DFT results

GGA-PBEsol run on CaGeTe2 (space group P4/mmm) finished: lowest ω_opt(Γ) (< 0 if imaginary) = -99.94 cm^-1
GGA-PBEsol run on ZrV2B2 (space group I4/mmm) finished: density of states N(E) averaged over approximately E_F ± 0.2 eV = 0.517 states/eV per atom, G_VRH = 129.7 GPa, E_VRH = 325.7 GPa, elastic tensor component C11 = 320.6 GPa, elastic tensor component C12 = 233.2 GPa, elastic tensor component C13 = 98.31 GPa
PET-OMat-S (machine-learned potential) run on Cu2ScAlS4 (space group I-42m) finished: ΔH_f = -1.0 eV per atom
OFR2 run on BaMgAl3 (space group I-4m2, tetragonal) finished: ΔH_f = -0.2 eV per atom